With LDA, we obtain for the calcium magnesium sulfide CaMg₂S₃ (Immm, orthorhombic) (remark: doubtful: it includes the strain energy of another functional's geometry) a formation energy from the elements of -1.81 eV/atom.
Calculations on Al1 In1 S6 Si2 (Cm, monoclinic) (+2.4% uniaxial strain along [100], other dimensions held) with r2SCAN+D3(BJ) yield an energy difference ΔE with respect to the unstrained lattice of 2.124 meV per atom and a stress along the uniaxial loading direction (positive for tension) of 1.261 GPa.
With HSE12, we obtain for intermetallic Mo₂Ru (P-3m1, trigonal) a calculated E_gap of 0.00 eV.
With LDA, we obtain for Sb2S2Te (R-3m) (-1.5% biaxial strain in the (0001) plane) a calculated E_gap of 0.81 eV.
With EV93, we obtain for Bi2ScAlO6 (R-3) (remark: doubtful) a directional harmonic mean hole mass ⟨1/m_h*⟩⁻¹ of 1.632 m₀.
With HLE17, we obtain for the strontium manganese iodide Sr₂MnI₆ (P-31m, trigonal) (remark: doubtful) a directional harmonic mean hole mass ⟨1/m_h*⟩⁻¹ of 1.005 m₀.
With MACE-MPA-0 (machine-learned potential), we obtain for LaAu2Zn2 (I4/mmm) a Voigt–Reuss–Hill shear modulus of 14.39 GPa, a VRH Young's modulus of 40.64 GPa, a C11 of 82.19 GPa, a C12 of 69.95 GPa, a C13 of 74.01 GPa and a C33 of 100.9 GPa.
With r2SCAN0, we obtain for Ge1 Se2 (I-42d, tetragonal) (on the lattice of GeS2) a calculated lowest direct bandgap of 2.719 eV. Experiment gives unstrained Ge1 Se2 (P21/c) a band gap of 2.5 eV (crystalline).
Calculations on Sc6IrRuPt4 (C2/m) with r2SCAN yield a volumetric mass density of 10.78 g/cm³, a mean nearest-neighbour distance of 2.783 Å, a lattice parameter a of 13.74 Å, a b-axis lattice constant of 4.577 Å, a lattice parameter c of 8.015 Å and a conventional-cell β of 124.8 degrees.
With WC, we obtain for intermetallic TiRuPtCu (Pmmm, orthorhombic) a mean atomic volume of 13.7 Å³ per atom.
With OFR2, we obtain for the barium iron bismuth oxide Ba₃FeBi₂O₉ (P-3m1, trigonal) (at 1.5 GPa) a calculated E_gap of 0.00 eV.
With EAM (force field), we obtain for intermetallic TaAu₅ (P-62m, hexagonal) a mean atomic volume of 17.5 Å³ per atom.
Calculations on intermetallic Ba₂SrMg (F-43m, cubic) with rev-vdW-DF2 yield a mean atomic volume of 45.3 Å³ per atom.
With r2SCAN, we obtain for RbK2TaSe4 (I-42m) a directional harmonic mean hole mass ⟨1/m_h*⟩⁻¹ of 1.385 m₀ and a Γ-point frequency of the computational cell's topmost phonon branch of 273.4 1/cm.
With PBEsol, we obtain for the barium aluminum nickel germanide Ba₂AlNi₃Ge₄ (C222, orthorhombic) a DOS near E_F (about ±0.4 eV) of 0.599 states/eV per atom and a Γ-point frequency of the computational cell's topmost phonon branch of 309.2 1/cm.
Calculations on the lead silicide PbSi₅ (C2/m, monoclinic) with ωB97X yield a calculated E_gap of 4.56 eV.